According to r²SCAN, a Ga atom (with a share of the trapped electrons; neighbours O at 1.86, 1.86 and 1.88 Å; nearest metal Ga at 2.39 Å; 2.31 Å from the defect) at interstitial H (charge -1; as a hydroxyl; nearest metals Ga at 2.3 Å, Ga at 2.5 Å, Ga at 2.6 Å, Zn at 2.6 Å and In at 2.6 Å) in amorphous indium gallium zinc oxide with an atomic ratio of In:Ga:Zn = 2:1:2 (remark: a learned potential made the glass; metals trap two of the electrons, and in HSE06 such forms are almost never as stable as charge +1; includes a lasting rearrangement of the glass) has a Δn_s in the atomic sphere relative to the same atom without the defect of 0.08.

According to HISS, the point defect V_Ti in rutile (titanium dioxide) (total magnetization (μB): 1 for q = -1, 0 for q = -2, metastable minimum for q = -2) (remark: one charge is never the lowest (negative U); depends on the cell's size; such barriers missed their lab check, and real ones can be far lower) has a classical thermal barrier for electron capture from the 1D configuration-coordinate model, starting charge state -1 of 0.01 eV and a nonradiative electron capture barrier in the Marcus approximation, charge state -1 before capture of 0.00 eV.

At the r2SCAN on HSE06 geometries level, F on O's site next to Ga on Al's site in theta-Al2O3 (space group C2/m) (charge 0, spin 1/2, on the Al site with 4 O at a mean 1.77 Å and the O site with 3 Al at a mean 1.83 Å, about Cs symmetry, nucleus: F with 2 Al at 1.85 Å, part of the defect, 2.21 Å from the atom with the most spin) (remark: this charge is never the stable one) shows a net spin within the atom's Voronoi cell of 0.117 electrons.

According to HSE06-D3(BJ) on r2SCAN+rVV10 geometries, 1H-WS₂ monolayer (free-standing) with two nearest-possible S vacancies on opposite faces, plus one N atom (at the point of landing) has a net magnetic moment of 1 μB and a theoretical electronic bandgap at the Gamma point (periodic sheet, 79 atoms) of 0.93 eV.

According to DD-r2SCAN, Ca_Ga-Be_Ga in β-gallium oxide (space group C2/m) (ground-state configuration in each charge state) (remark: not checked against measurements) has a ΔV_rel (q = -1, E_F = E_V) of 5.0 Å^3 and a defect relaxation volume in charge state -1 at E_F = E_CBM of -2.2 Å^3.

At the B3LYP-D4/C-PCM with no outer waters level, [Y(C₆H₆O₇)(H₂O)₅]⁺ dissolved in water (square antiprismatic, singlet, ligand bound by 1 alcohol OH and 2 carboxyl O, protonated at carboxyl O and coordinated alcohol O; ligand, in any protonation state: citrate) shows an Y-O(carboxy) bond length of 2.300 Å, a d(Y–OH, ligand alcohol) of 2.384 Å, a minimum Y–O(H2O) bond distance of 2.398 Å and a longest Y–OH2 bond length of 2.439 Å.

According to TASK, W on Hf's site near the interface of amorphous HfO2 on monolayer WSe2 (5.9 Å into the amorphous HfO2 from interface 1, at a site bonded to 7 O) (remark: one site in one model; the same calculation in HSE06 missed its lab check) has a U_eff = E(q+1) + E(q−1) − 2E(q) at q = +1 of 0.08 eV.

According to r2SCAN ΔSCF on r2SCAN+rVV10 geometries, a C atom (in C8H17N2Ni; bonded to 3 H and C; 3.1 Å above the adsorbate-free surface's top heavy atom; one of 4 alike) of the adsorbed product of the step O-H* + Ni(iPr-amd)2 → O-Ni(iPr-amd)* + HiPr-amd (iPr-amd = N,N'-diisopropylacetamidinato) on hydroxylated α-cristobalite SiO₂(101) (single silanols, 4.9 OH/nm²) (surface coverage 0.61 nm⁻²) (remark: not checked against measurements; the product may have lower forms) has a C 1s binding energy shift relative to C bonded to 4 H in gas-phase CH₄ of -0.10 eV, an initial-state contribution to the C 1s core-level shift relative to C bonded to 4 H in gas-phase CH₄ of 1.18 eV and a final-state relaxation contribution to the C 1s chemical shift from carbon bonded to 4 hydrogen atoms in the free CH₄ molecule of -1.28 eV.

According to rev-vdW-DF2, the reaction RhF6* → RhF5* + F* on Si-terminated MnP-type RhSi(011) (axes b < a < c) precovered with 10.1 F per nm² (1.58 nm² cell) (remark: this method missed its lab check on clean surfaces' barriers; the surface itself rearranges; it may split as it lands; the layer has a lower arrangement that the search missed; the saddle has no imaginary mode on a rigid slab; a structure isn't fully relaxed; the layer rearranges into a higher form than its reference, and a lower one may exist; may include a further rebuilding of the surface) has an E_TS − E_IS, with the adsorbed reactant as initial state of 0.35 eV.

At the r2SCAN ΔSCF level, an O atom (bonded to 3 Ti at 2.20 to 2.27 Å and 2 Zr at 2.30 to 2.37 Å; 3.0 Å from the defect's centre; 1.4 Å outside the electrode's outer plane that the polarization points away from) at N on O's site (1.3 Å outside the electrode's outer plane that the polarization points away from) in a stack of orthorhombic Hf₀.₅Zr₀.₅O₂ thin film between (111)-oriented TiN electrodes, with 5.6 additional oxygen atoms per square nanometer (remark: atoms' shifts narrowly missed their lab check; one small model of the interface; the oxide has a head-to-head domain wall; the oxide's binding energies are probably too high) shows an O 1s core-electron binding energy (CEBE) from the Fermi level, with one-line calibration to experiment of 531.39 eV.

At the r²SCAN level, an extra Mo atom in hydrogenated amorphous silicon carbonitride (SiCN:H) with 21% H (charge +1, mean over cells' lowest sites) (remark: this method missed its lab check; the glass is a bond-switching model; the guest binds to a flaw of the glass in some cells) shows a distance between Mo and the closest atom of 1.86 Å.

At the r2SCAN+rVV10 level, the reaction O-H* + WF6 → O-WF5* + HF (first ligand exchange) on hydroxylated monoclinic HfO₂ (1̄11) with terminal OH, bridging OH and H₂O densities of 2.3, 2.3 and 2.3 nm⁻² respectively (slab area 1.31 nm² per cell) shows a ZPE correction to the activation energy relative to the adsorbed state of -0.02 eV and a zero-point energy correction to the transition-state energy relative to the separated reactants of 0.04 eV.

According to r²SCAN, a Ga atom (bonded to 4 O; 2.43 Å from the defect) at interstitial H (charge +1; as a hydroxyl; nearest metals Ga at 2.4 Å, Ga at 2.4 Å, Ga at 2.4 Å, Ga at 2.5 Å and Ga at 2.9 Å) in amorphous Ga-Zn-O with Ga:Zn = 5:1 (remark: such values missed their lab check; a learned potential made the glass) has a nuclear quadrupole coupling constant C_Q of ⁷¹Ga of -23.2 MHz and a quadrupolar asymmetry parameter η_Q of 0.34.

According to harmonic transition-state theory on RPBE//rev-vdW-DF2, the reaction Ir(C2H4)2(acac)* → Ir(C2H4)2* + acac* on Ir(111) precovered with 7.4 O per nm² (1.61 nm² cell, acac: acetylacetonate) (remark: may be too fast, as any rise to the separated fragments isn't counted) has a log10 γ (reaction probability per gas-phase collision with the surface, no blocking by the layer, 300 °C) of -26.3.

At the BEEF-vdW on rescaled rev-vdW-DF2 geometries level, a single H-for-Si substitution in the top atomic plane of the Si/Ti-terminated C54-TiSi₂(131) slab (axes a < b < c, H sits at the side of the vacancy, whose formation is included) (remark: the same calculation in rev-vdW-DF2 missed its lab check on pure metals) shows a substitution energy E_sub, H on Si site, μ_H = ½ μ(H₂, gas), μ_Si = μ(bulk Si) of 0.37 eV and an energy of segregation from the corresponding site 4.6 Å deep to this site (negative if favorable) of -1.99 eV.

At the LAK on r2SCAN geometries level, an O atom (bonded to 1 In and 3 Zn at 2.00 to 2.05 Å) in amorphous In-Ga-Zn oxide (In:Ga:Zn = 1:1:4) (defect-free, quenched sample 5) (remark: such values missed their lab check; a learned potential made the glass; the sign means little, as η is near 1) shows a ¹⁷O quadrupolar coupling constant C_Q of -3.05 MHz.

According to HSE06-D3(BJ)//r2SCAN+rVV10, the etch step F2(g) → F (on a further H) + F (on a further Si), with the surface's Si-H parted, which frees HF (the first reaction of F2 near the Si-H end group's bond of (*Si)(*SiH)2SiH) on slab of Si(110) whose top-layer atoms are each capped with one H (supercell cross-section 1.25 nm²) (remark: its k-points omit Γ, so the gap may be too wide) has a theoretical initial thin-slab band gap including surface states of 2.51 eV, an E_HOMO (slab, before reaction, vs. vacuum) of -5.54 eV, a vacuum-referenced lowest unoccupied eigenvalue of the slab prior to the step of -3.03 eV and a theoretical band gap of the thin slab with adsorbed products, including surface states of 2.51 eV.

At the r²SCAN level, Ti_Zr-Sr_Zr in monoclinic zirconia (net charge -2 e) shows a Bader charge on a single O atom at 0.9 Å from the defect centre of -1.19 e, a Bader charge on a single O atom at 2.2 Å from the defect centre of -1.28 e, a Bader charge on a single O atom at 2.4 Å from the defect centre of -1.25 e, a Bader charge on a single O atom at 2.6 Å from the defect centre of -1.35 e, a Bader charge on a single Zr atom at 3.1 Å from the defect centre of 2.65 e and a mean Bader charge on 2 O atoms at 3.1 Å from the defect centre of -1.35 e.

At the HISS level, an ordinary Si–O bond near the interface between the SiO₂ film and the polar surfaces of GaN (1.4 Å into the amorphous SiO2 from interface 2, the N face, (000-1), of GaN against SiO2, total charge 0, reaction: Si-O + H2 → Si-H + H-O) (remark: one path at one site in one model; the bonds that change differ from those named; may include a change elsewhere in the stack; not checked against measurements) shows an energy of the initial state with respect to the neutral site plus free H₂ of 0.02 eV, an energy of the transition state with respect to the neutral site plus free H₂ of 3.26 eV and an energy of the final state with respect to the neutral site plus free H₂ of 1.64 eV.

At the ωB97X-D3(BJ) level, the product complex of the gas-phase ligand exchange Ni(dmap)2 + AlH3 → NiH(dmap) + AlH2(dmap) (singlet; dmap: 1-dimethylamino-2-propoxide) (remark: spin-contaminated) shows a r(Ni–O) of the scissile bond of 3.47 Å, a nickel-oxygen bond order from Mayer analysis for the bond that the reaction breaks of 0.00, a r(Al–H) of the scissile bond of 3.56 Å, an aluminum-hydrogen bond order from Mayer analysis for the bond that the reaction breaks of 0.00, a Ni-H bond distance (bond that forms during the reaction) of 1.47 Å and a Mayer bond order (MBO) of the Ni–H bond created during the reaction of 1.00.

According to DD-PBE0 on HSE06 geometries, V_O-La_Hf in HZO (space group Pc) (polar orthorhombic phase, Hf and Zr in alternate (001) planes, charge -2, spin 1/2, on the O site with 2 Hf and 1 Zr at a mean 2.11 Å, about C1 symmetry, nucleus: Zr with 7 O at 2.04 to 2.33 Å, 6.19 Å from the atom with the most spin) (remark: hardly checked against measurements for such a metal; much of the isotropic part may be the PAW potential's error; the isotropic part is numerically unsure by about 3 MHz; the orbital term is left out, and may be large; the isotropic part lacks core polarization) has a ⁹¹Zr Fermi contact term A_iso of 8.35 MHz.

According to HSE06 ΔSCF, an O atom (bonded to 3 Ga at 1.87 to 1.99 Å; 2.9 Å from the defect's centre; 3.1 Å into the β-Ga2O3 from the interface) at an O vacancy (charge +2; 3.1 Å into the β-Ga2O3 from the interface) in a stack of a-Al₂O₃/β-Ga₂O₃(2̄01) (remark: atoms' shifts narrowly missed their lab check; one small model of the interface; the glass has partly ordered) has a XPS binding-energy shift of O 1s from the same atom's defect-free value of 0.97 eV.

According to rev-vdW-DF2, WOF4 adsorbed on Si-terminated tetragonal WSi2(112) precovered with 12.1 O per nm² (1.24 nm² cell) (remark: the surface itself rearranges; an adsorbed state may be short-lived; it may split as it lands; may include a further rebuilding of the surface) has a q_Bader(ads) of -0.59 e, an adsorption-induced work function change of 0.14 eV and a harmonic ν_max of the adsorbate of 1033 cm-1.

At the r2SCAN+rVV10 level, perovskite CaTiO3 with 6 Ba for Ca and 6 Hf for Ti in 8 formula units (one quasi-random cell, stress-free, space group P1) (remark: not checked against measurements) shows an avg. bond distance for Ti of 1.943 Å, a d_min of Ti bonds of 1.808 Å, an effective co-ordination number of titanium of 5 and a maximum oxygen offset with respect to its site in the ideal structure of 0.44 Å.